Computed values

The etch step *RuO2 + *Cl → RuO2Cl(g) (the Ru is an adatom, and takes Cl from the terrace) on Ru(10-10) bearing 6.5 terrace Cl per nm² (surface area of 0.92 nm² per cell) was studied in RPBE//r2SCAN+rVV10 (remark: not checked against measurements; its electronic state is in doubt; r2SCAN+rVV10's magnetism here may be an artefact; the open-shell product is less sure), where its largest cumulative energy rise from any state to a later one on the reaction and desorption pathway equals 3.00 eV.
H diffusion into the stepped Rh(211) surface (1.4 × 10¹⁴ H atoms/cm², migration from the most favorable site no deeper than 2.15 Å to the most favorable one 2.15–4.3 Å deep) was studied in rev-vdW-DF2 (remark: this method missed its lab check), where its overall activation barrier Ea (not ZPE-corrected) equals 0.54 eV, its shift in activation energy due to zero-point vibrations equals 0.06 eV and its preexponential factor A at 300 °C equals 7.4e+12 s⁻¹.
N diffusing inward at the Si-terminated C49-TiSi₂(021) surface (axes a < c < b, 1.2 N atoms/nm², from its most stable site on the surface to that up to 2.37 Å deep) was studied in r2SCAN+rVV10 on rescaled rev-vdW-DF2 geometries (remark: not checked against measurements; the real surface would probably be partly covered by its own adatoms), where its overall activation barrier Ea (not ZPE-corrected) equals 2.61 eV.
inward diffusion of S at the Al-terminated Al3Ta(110) surface (1.4 S atoms/nm², from its most stable site on the surface to that 2.15 to 5 Å deep) was studied in r2SCAN+rVV10 on rescaled rev-vdW-DF2 geometries (remark: not checked against measurements; the saddle leads to a state with a displaced host atom), where its overall activation barrier Ea (not ZPE-corrected) equals 6.73 eV.